First-principles data

* CrMoW₂N₄ (P6̄, no. 174): BEEF-vdW (remark: doubtful: it includes the strain energy of another functional's geometry) energy relative to the P-6m2 order -13.34 meV/atom
* La₂S₂HF (Pmmn, no. 59): r²SCAN+SOC (remark: doubtful: it includes the strain energy of another functional's geometry) energy relative to the P-6m2 order -3.490 meV/atom
* ScLuH₂Br₄ (P6̄2m, no. 189): HSE06+D3 energy relative to the P-6m2 order -2.538 meV/atom